First-principles data

Ta3MoNi2B4 (Pmm2), partner: Cu(111), face: (1 0 1) | r2SCAN meta-GGA | adhesion work on the Cu(111) surface (r2SCAN meta-GGA) 3.97 J/m2 | Wad/W_coh with Cu(111) (r2SCAN) 1.27
CoNi (Pmma, no. 51), partner: Cu(111) | r2SCAN meta-GGA | adhesion work on the Cu(111) surface (r2SCAN meta-GGA) 3.49 J/m2 | Wad/W_coh with Cu(111) (r2SCAN) 1.11 | interfacial energy with Cu(111) (r2SCAN) 0.38 J/m2
B18Os2Re4Sc2Ti13 (Cmmm, no. 65), partner: Cu(111) | r2SCAN meta-GGA | adhesion work on the Cu(111) surface (r2SCAN meta-GGA) 3.65 J/m2 | Wad/W_coh with Cu(111) (r2SCAN) 1.16
C4TaV5 (C2/m, no. 12) | r2SCAN meta-GGA | adhesion work on the Cu(111) surface (r2SCAN meta-GGA) 2.30 J/m2
Ta3CN2 (P-62m), partner: Cu(111), face: (0 0 1) | r2SCAN meta-GGA | adhesion work on the Cu(111) surface (r2SCAN meta-GGA) 4.02 J/m2 | Wad/W_coh with Cu(111) (r2SCAN) 1.28
Nb3SnP2 (P-6m2), partner: Cu(111) | r2SCAN meta-GGA | adhesion work on the Cu(111) surface (r2SCAN meta-GGA) 3.62 J/m2 | Wad/W_coh with Cu(111) (r2SCAN) 1.16
Ti5Si3 (P63/mcm), partner: Cu(111) | r2SCAN meta-GGA | adhesion work on the Cu(111) surface (r2SCAN meta-GGA) 2.60 J/m2 | Wad/W_coh with Cu(111) (r2SCAN) 0.83
NiSiTa3W (Cmm2, no. 35), partner: Cu(111), face: (0 0 1) | r2SCAN meta-GGA | adhesion work on the Cu(111) surface (r2SCAN meta-GGA) 3.57 J/m2 | Wad/W_coh with Cu(111) (r2SCAN) 1.14